DFT results

Q: What does PBEsol on HSE06 geometries give for a defect pair of a vacancy on the B sublattice and O at the N position in c-boron nitride (charge 0, spin 1, about C3v symmetry, nucleus: B with 4 N at 1.52 to 1.58 Å, 1.52 Å from the atom with the most spin, mean of 6 alike)?
A: The isotropic hyperfine parameter a for ¹¹B is -5.14 MHz, the ¹¹B anisotropic hyperfine constant b (A∥ = a + 2b) is 1.29 MHz, the C_Q(¹¹B) is -0.48 MHz and the N↑ − N↓ in the atom's Voronoi cell is 0.003 electrons.